DFT results

cubic HgBr2 [Fd-3m]; r2SCAN+rVV10; crystallographic density Dx 6.64 g/cc; energy above the lowest-energy combination of other phases 22 meV atom⁻¹; cohesive energy of the solid 1.76 eV per atom [measured: HgBr2 (Cmc21): cohesive energy = 109.1 kcal/mol (298 K); HgBr2 (orthorhombic, Cmc21): density = 6.053 g/cm³]
rhombohedral BiSbTe3 [R3m]; AMSET without the carriers' screening of phonons (r2SCAN's bands fitted to HSE06's, with spin-orbit coupling); AMSET-predicted Seebeck coefficient α at 600 K for 10¹⁹ cm⁻³ electron doping -117 μV K⁻¹; intrinsic electron–polar-phonon scattering rate at 600 K 53.2 per ps
rhombohedral Ca2Y4Te5Cl2 [R-3m]; r2SCAN+rVV10; B0 44 GPa
monoclinic Zr5O2S8 [C2/m]; r2SCAN+rVV10; V/N 20.9 Å³/atom